| compound | space group | system | method | remark | result |
|---|---|---|---|---|---|
| monoclinic C6H3Cl2OTl | P2_1/c | C-site vacancy, 4e site (0.46, 0.19, 0.6) | r2SCAN+rVV10 with HSE06 band edges | further charges may be stable | zero phonon line (electron capture at charge +1) 3.35 eV; relaxation energy (electron capture at charge +1) 0.53 eV; mean phonon energy (electron capture at charge +1) 125 meV; classical barrier to nonradiative capture (electron capture at charge +1) 3.71 eV; emission peak if radiative (electron capture at charge +1) 2.82 eV; emission width at 300 K (electron capture at charge +1) 0.61 eV |
| orthorhombic dithorium oxide phosphate (Th2O(PO4)2) | Cmce | Th self-interstitial | r2SCAN with HSE06 band edges | - | zero phonon line (hole capture at charge +1) 5.17 eV; relaxation energy (hole capture at charge +1) 1.23 eV; mean phonon energy (hole capture at charge +1) 62 meV; lower bound on the Huang Rhys factor (hole capture at charge +1) 19.8; classical barrier to nonradiative capture (hole capture at charge +1) 3.14 eV; emission peak if radiative (hole capture at charge +1) 3.94 eV |